Calculated properties

formula & symmetry & experiment & functional & remark & bulk-to-shear modulus ratio & longitudinal wave velocity [km/s] & transverse acoustic velocity [km/s] & average speed of sound [km/s] & Debye temperature (Θ$_{D}$) [K] & theoretical minimum κ$_{L}$ [W m⁻¹ K⁻¹] \\
\hline
Ru$_{2}$RhPt$_{6}$ & No. 12 & - & DFT-r2SCAN & metallic, and in good metals electrons carry most of the heat & 2.76 & 4.75 & 2.35 & 2.63 & 320 & 0.87 \\
CaZrBi$_{2}$ & No. 166 & - & r²SCAN+rVV10 & metallic, and in good metals electrons carry most of the heat & 1.81 & 3.53 & 1.99 & 2.21 & 213 & 0.44 \\
TiPd9In2 & P4/mmm & - & DFT-r2SCAN & metallic, and in good metals electrons carry most of the heat & 3.06 & 4.71 & 2.25 & 2.53 & 301 & 0.82 \\
potassium hydrosulfide & No. 11 & - & DFT-r2SCAN & - & 2.15 & 3.88 & 2.08 & 2.32 & 243 & 0.55 \\
MnCo$_{5}$ & No. 65 & - & DFT-r2SCAN & metallic, and in good metals electrons carry most of the heat & 3.02 & 5.49 & 2.63 & 2.96 & 392 & 1.2 \\
YMg$_{3}$Cu$_{2}$ & No. 194 & - & DFT-r2SCAN & metallic, and in good metals electrons carry most of the heat & 2.30 & 4.82 & 2.53 & 2.83 & 313 & 0.76 \\
MoIrPt & No. 44 & - & DFT-r2SCAN & metallic, and in good metals electrons carry most of the heat & 1.87 & 5.46 & 3.05 & 3.40 & 411 & 1.1 \\
Ba$_{2}$Ag$_{3}$In$_{6}$ & No. 189 & - & DFT-r2SCAN & metallic, and in good metals electrons carry most of the heat & 2.61 & 3.14 & 1.58 & 1.78 & 174 & 0.38 \\
Ba$_{2}$MgPd$_{2}$Al & No. 72 & - & r²SCAN+rVV10 & metallic, and in good metals electrons carry most of the heat & 1.95 & 2.53 & 1.40 & 1.56 & 153 & 0.32 \\
MgVRhIr & No. 99 & - & DFT-r2SCAN & metallic, and in good metals electrons carry most of the heat & 2.14 & 5.13 & 2.75 & 3.07 & 377 & 1.0 \\
C$_{22}$H$_{12}$N$_{6}$NiS$_{4}$ & No. 2 & - & r²SCAN+rVV10 & - & 2.73 & 3.66 & 1.82 & 2.04 & 267 & 0.78 \\
LaGaO3 & P4/mbm & - & DFT-r2SCAN & - & 1.87 & 6.75 & 3.78 & 4.20 & 550 & 1.5 \\
Cu$_{2}$ZrSe$_{2}$S & No. 12 & - & DFT-r2SCAN & - & 2.29 & 3.97 & 2.08 & 2.33 & 253 & 0.60 \\
In6Se7 & P21/m & - & r²SCAN+rVV10 & - & 1.97 & 3.39 & 1.87 & 2.08 & 210 & 0.46 \\
Ca$_{3}$CuGa$_{3}$Si$_{2}$ & No. 189 & - & DFT-r2SCAN & metallic, and in good metals electrons carry most of the heat & 1.39 & 5.46 & 3.31 & 3.66 & 404 & 0.92 \\
Tb3FeGaS7 & P63 & - & DFT-r2SCAN & - & 1.97 & 4.50 & 2.48 & 2.76 & 300 & 0.70 \\
Bi$_{2}$ZnS$_{4}$ & No. 12 & - & DFT-r2SCAN & - & 2.67 & 2.78 & 1.39 & 1.56 & 161 & 0.37 \\
Ti$_{2}$VO$_{6}$ & No. 58 & - & r²SCAN+U & - & 1.87 & 8.18 & 4.57 & 5.08 & 684 & 2.0 \\
Ca$_{3}$ZnGa$_{2}$ & No. 123 & - & DFT-r2SCAN & metallic, and in good metals electrons carry most of the heat & 1.47 & 4.56 & 2.72 & 3.01 & 309 & 0.66 \\
Ba3Ta4O12 & Im-3m & - & DFT-r2SCAN & metallic, and in good metals electrons carry most of the heat & 1.70 & 6.61 & 3.80 & 4.22 & 522 & 1.4 \\
Rh5IrPt2 & I4/mmm & - & DFT-r2SCAN & metallic, and in good metals electrons carry most of the heat & 1.96 & 5.50 & 3.03 & 3.38 & 416 & 1.1 \\
C$_{12}$H$_{16}$B$_{2}$CaO$_{6}$ & No. 2 & - & r²SCAN+rVV10 & - & 2.32 & 4.16 & 2.18 & 2.43 & 348 & 1.1 \\
Sm2O3 & C2/m & Sm2O3 (phase not stated): Debye temperature 426 K & DFT-r2SCAN & - & 2.39 & 5.37 & 2.78 & 3.11 & 376 & 1.0 \\
Hf$_{4}$RhIr$_{2}$ & No. 166 & - & DFT-r2SCAN & metallic, and in good metals electrons carry most of the heat & 2.88 & 4.20 & 2.05 & 2.30 & 256 & 0.65 \\